Simulation summary

Q: What does r2SCAN on HSE06 geometries give for Li replacing Ga neighboring Mn replacing Ga in GaN (gallium(III) nitride) (charge -2, spin 2, about Cs symmetry, nucleus: Ga with 4 N at 1.89 to 1.96 Å, 3.15 Å from the atom with the most spin, mean of 2 alike) (remark: the isotropic part lacks core polarization; in a test radical the isotropic part was over 25% off the all-electron value)?
A: The isotropic ⁶⁹Ga hyperfine coupling a is 39.5 MHz and the axial ⁶⁹Ga hyperfine coupling b (A∥ = a + 2b) is 1.88 MHz.